First-principles data

Pb_Ag in Ag₂Au₂Sr (space group #139) (1/10 substitution) was studied in TM (remark: doubtful: it includes the strain energy of another functional's geometry), where its substitutional energy equals -0.06 eV.

Ni_Pt in PtMn₃Nb₂ (space group #194) (1/6 substitution) was studied in MACE-MPA-0 (machine-learned potential), where its substitutional energy equals 0.60 eV.

Within rVV10, I substituting for S in LuSBr (space group Pmmn) (1 in 8) is found to have a substitutional energy of 2.36 eV.

Sn_Ga in GaZn₃Ca (space group #107) (1/5 substitution) was studied in SOGGA (remark: doubtful: it includes the strain energy of another functional's geometry), where its substitutional energy equals -0.04 eV.

In_Ag in Cu₇Ag (space group #65) (1/4 substitution) was studied in hybrid DFT (HSE06) (remark: doubtful: it includes the strain energy of another functional's geometry), where its substitutional energy equals -0.34 eV.

Within PET-OMat-S (machine-learned potential), Se_Te in AlAgSTe (space group #24) (1/8 substitution) is found to have a substitutional energy of -0.58 eV.

Sb_Sn (site 2 of 3) in PtSn₃S₃Se₅ (space group #156) (1/9 substitution) was studied in hybrid DFT (HSE06) (remark: doubtful: it includes the strain energy of another functional's geometry), where its substitutional energy equals 1.09 eV.

Within PET-MAD-S 1.6 (machine-learned potential), Zn_Ge (5-fold site) in AlCu₄Y₂Ge₃ (space group #21) (1/9 substitution) is found to have a substitutional energy of 0.98 eV.

Within rVV10, Cl_Se (site 2 of 3) in Pt₂ZrS₃Se₃ (space group #156) (1/12 substitution) is found to have a substitutional energy of 0.35 eV.

Pt_Ni (site 1 of 3) in Ni₅Mg₃O₈ (space group #166) (1/10 substitution) was studied in r2SCAN+rVV10 (remark: not the ground state), where its substitutional energy equals 3.67 eV.

Within DFT (r2SCAN), Ni substituting for Zn in ilmenite-type ZnGeO3 (space group R-3) (1 in 8) is found to have a substitutional energy of 0.98 eV.

Within PET-MAD-S 1.6 (machine-learned potential), In substituting for Nb in NbPt2 (space group Immm) (1 in 9) is found to have a substitutional energy of 1.32 eV.

Te_P (site 1 of 2) in CaP (space group #189) (1/18 substitution) was studied in r2SCAN+rVV10 (remark: doubtful), where its substitutional energy equals 0.59 eV.

Tl_Al (12-fold site) in ε-Al₈Fe₅ (1/16 substitution) was studied in r2SCAN+rVV10 (remark: doubtful: it includes the strain energy of another functional's geometry), where its substitutional energy equals 2.57 eV.

Within DFT (PBEsol), P_S (site 3 of 3) in Cd₆S₅Se (space group #10) (1/10 substitution) is found to have a substitutional energy of 1.95 eV.

Within TM, Ag_Pd in PdCs₂Sb₂ (space group #15) (1/6 substitution) (remark: doubtful: it includes the strain energy of another functional's geometry) is found to have a substitutional energy of 0.95 eV.

Within DFT (PBEsol), Ca substituting for Mg in SrMgTiPt2 (space group I-4m2) (1 in 5) is found to have a substitutional energy of 0.65 eV.

Y_W in WAs₂ (space group #12) (1/12 substitution) was studied in SG4 (remark: doubtful: it includes the strain energy of another functional's geometry), where its substitutional energy equals -1.16 eV.

Within DFT (r2SCAN), Bi substituting for Pd in SrPdPt2O6 (space group Cmmm) (1 in 4) is found to have a substitutional energy of 0.12 eV.

Within AM05, Ru substituting for Nb in Nb3S4 (space group P63/m) (1 in 12) (remark: doubtful: it includes the strain energy of another functional's geometry) is found to have a substitutional energy of 2.31 eV.

Within DFT (PBEsol), Bi substituting for Ge in SrSnGeO5 (space group C2/c) (1 in 4) is found to have a substitutional energy of 3.85 eV.

N substituting for O in Ba2FeNbO6 (space group Fm-3m) (1 in 24) was studied in r2SCAN+rVV10 (remark: not the ground state), where its substitutional energy equals 4.74 eV.

In substituting for Au in Ni4AuS8 (space group F-43m) (1 in 4) was studied in DFT (r2SCAN), where its substitutional energy equals -0.78 eV.

Sc_Ti in TiS (space group #187) (1/18 substitution) was studied in SG4 (remark: doubtful: it includes the strain energy of another functional's geometry), where its substitutional energy equals -0.09 eV.